| Compound | Space group | Method | Formation energy per atom [eV atom⁻¹] |
|---|---|---|---|
| TaVO5 (tantalum vanadium oxide) | P2/c | r2SCAN+U+rVV10 | -2.70 |
| C1 S1 Se1 Ta2 | P321 | r2SCAN+rVV10 | -1.00 |
| Ba8Ga4HfTiTe2O24 | R-3m | r2SCAN | -2.67 |
| Bi3Al3W2Se13 (bismuth aluminum tungsten selenide) | P312 | HSE06+D3 | -0.58 |
| rock-salt MnN | - | OFR2 | -0.50 |
| Zn3(BO3)2 | P-1 | r2SCAN | -2.03 |
| KNaTa2O6 (potassium sodium tantalum oxide) | R3m | r2SCAN | -2.90 |
| Ba5 Bi6 Cl30 Te1 | C2 | HSEsol | -1.55 |